r2SCAN meta-GGA predicts that Y at the Σ11 (113)[1-10] symmetric tilt grain boundary in fcc Cu (substituting for Cu 1.2 Å from the boundary plane, one solute atom per 0.85 nm²) (remark: this method missed its lab check) has an energy of the segregated solute minus that of the solute on a substitutional site in bulk Cu of -0.54 eV.
r2SCAN meta-GGA gives interfacial Hf in the Cu(111)/Ti-TiN(111) coincidence interface (Ti-terminated TiN) (substituting on the most compressed Cu site, one solute atom per 0.66 nm², matched at 4:3 surface cells, rotated by 30°, TiN strained by -2.4% and -2.4%) (remark: not checked against measurements; an idealized interface, with no sites tried inside the TiN) an energy of the segregated solute minus that of the solute on a substitutional site in bulk Cu of -0.05 eV.